Computed values

Formula  Symmetry  Case  Functional  Remark  ΔEf [eV]
Ba2ScTaO6  Amm2  neutral scandium-on-barium antisite defect, 30-atom host supercell, chemical potentials taken from the elemental phases  HSE06  doubtful: it includes the strain energy of another functional's geometry  0.78
Nb14WFe  P4/mmm  neutral Nb vacancy (site 4 of 5), 32-atom cell, from the pure elements  r2SCAN  -  2.49
Ti10Ge3Si3  P-62m  neutral titanium vacancy defect (5-fold site), 32-atom host supercell, chemical potentials taken from the elemental phases  HSE06  doubtful: it includes the strain energy of another functional's geometry  3.58
In5GaP4Sb2  P3m1  neutral antimony-on-indium antisite defect (site 3 of 5), 36-atom host supercell, chemical potentials taken from the elemental phases  LDA  doubtful: it includes the strain energy of another functional's geometry  1.39
Ba2MgAu4Si3  P-4m2  neutral N interstitial, 40-atom cell, from the pure elements  optB88-vdW  doubtful: it includes the strain energy of another functional's geometry  0.03
MoPd4  I4/m  neutral hydrogen interstitial, 30-atom host supercell, Pd-rich regime  r2SCAN  -  0.13
Mg3ZrCu4  R-3m  neutral zirconium-on-magnesium antisite defect (14-fold site), 32-atom host supercell, chemical potentials taken from the elemental phases  PBEsol  -  0.09
Ba2InGa7  P-4m2  neutral gallium vacancy defect (site 4 of 5), 30-atom host supercell, chemical potentials taken from the elemental phases  WC  doubtful: it includes the strain energy of another functional's geometry  1.42
BaOsTeO6  P312  neutral O vacancy, 27-atom cell, from the pure elements  SevenNet-0 (machine-learned potential)  -  2.55
Mg2Pt3Ga2  R-3m  neutral carbon interstitial, 28-atom host supercell, chemical potentials taken from the elemental phases  PET-OMat-S (machine-learned potential)  -  3.27
Rb4PbBr6  R-3c  neutral rubidium vacancy defect (6-fold site), 44-atom host supercell, chemical potentials taken from the elemental phases  BEEF-vdW  doubtful: it includes the strain energy of another functional's geometry  4.07
NbMoS2Se2  Pm  neutral sulfur vacancy defect (site 3 of 4), 24-atom host supercell, chemical potentials taken from the elemental phases  r²SCAN+rVV10  -  3.78
AgCu4F8  C2/m  neutral silver-on-copper antisite defect (site 1 of 2), 26-atom host supercell, chemical potentials taken from the elemental phases  r2SCAN  -  0.73
Sr5InGa5  P-6m2  neutral helium interstitial, 33-atom host supercell, chemical potentials taken from the elemental phases  PET-OMat-S (machine-learned potential)  -  0.46
Mg2RhIn3  Pmma  neutral magnesium-on-indium antisite defect (8-fold site), 24-atom host supercell, chemical potentials taken from the elemental phases  rev-vdW-DF2  doubtful: it includes the strain energy of another functional's geometry  0.15
La2Ir4GeSi3  P-4m2  neutral iridium self-interstitial, 30-atom host supercell, chemical potentials taken from the elemental phases  MACE-MPA-0 (machine-learned potential)  -  2.11